## As1 Li6 P1 S2 Se6 (Cm)
GGA-PBEsol results
electron effective mass: 1.08 m_e

## anti-K2NiF4-type Sr4Sb2O
r²SCAN results
electron effective mass: 0.24 m_e